{"formula": "Pb4V2O4(Se2O5)(SeO3)4", "sg": "#43", "case": "structure from HSE06 relaxation", "xc": "an optimally tuned hybrid with spin-orbit coupling", "calculated band gap [eV]": 4.54}
{"formula": "perovskite EuMnO3", "xc": "optB86b-vdW", "spin moment per Eu atom [Bohr magnetons]": 6.28, "spin moment per Mn atom [Bohr magnetons]": 2.68}
{"formula": "rocksalt CaS", "sg": "#225", "xc": "vdW-DF3-opt2", "formation energy [eV/atom]": -2.32, "experimental value": "formation enthalpy -113.8 kcal/mol (298 K)"}
{"formula": "Bi2MnTe4", "sg": "#166", "xc": "HSE06 hybrid DFT", "formation energy [eV/atom]": -0.38}